First-principles data

r2SCAN shifted to the HSE06 gap gives NaLiNpO$_4$ (Imma) a n (E ∥ a, λ = 589 nm) of 1.75, an index of refraction along b at a wavelength of 589 nm of 2.07 and a refractive index n$_c$ at 589 nm of 1.99.
r2SCAN gives RbCa(CO3)F (P-62m) a bandgap pressure coefficient α$_P$ of 60.2 meV/GPa, a calculated hydrostatic deformation potential of the gap (dE_g/dlnV) of -3.32 eV, a calculated direct band gap deformation potential ∂E$_g$,dir/∂ln V of -3.32 eV and a modulus of hydrostatic compression of 55.1 GPa.
r2SCAN+rVV10 shifted to the HSE06 gap gives C$_{14}$H$_{10}$CdN$_2$O$_5$ (P2/c) a direct absorption edge (α = 1 μm⁻¹) of 3.09 eV, a calculated absorption onset relative to the band gap of 0.23 eV, a direct absorption edge (α = 10 μm⁻¹) of 3.47 eV, an α at 589 nm (direct transitions only) of 0.00 per μm and a maximum theoretical PV efficiency for a 0.5-micrometer-thick absorber (direct absorption only) of 3.1 %.
r2SCAN+U gives La$_4$NiFe$_3$O$_{12}$ (P$\bar{1}$) a main component V$_{zz}$ of the EFG tensor at Ni of -0.76 ×10²¹ V/m², a quadrupole asymmetry parameter for nickel of 0.47, an absolute value of the nuclear quadrupole coupling constant of nickel of 2.98 MHz and a frequency of the uppermost Ni NQR line of 1.54 MHz.
r2SCAN gives MgMn$_6$As$_4$ (P$\bar{6}$m2) a bulk modulus B$_0$ of 66 GPa.
r2SCAN+rVV10 predicts that C3H4N3ORbS3 (P-1) has a stiffness coefficient c$_{11}$ of 21.0 GPa, a stiffness coefficient c$_{12}$ of 12.7 GPa, a stiffness coefficient c$_{13}$ of 12.0 GPa, a stiffness coefficient c$_{22}$ of 51.7 GPa, a stiffness coefficient c$_{23}$ of 13.1 GPa and a stiffness coefficient c$_{33}$ of 38.3 GPa.
r2SCAN+U predicts that RbFeF$_4$ (P4/mmm) has a basal-plane hole effective mass of 3.7 mₑ and a hole effective mass along [001] of 5.3 mₑ.
r2SCAN predicts that CoInTiSe$_3$ (P2$_1$/m) has an energy above the convex hull of 94 meV/atom, an energy of cohesion of 4.02 eV/atom and a ρ of 5.54 g/cm^3.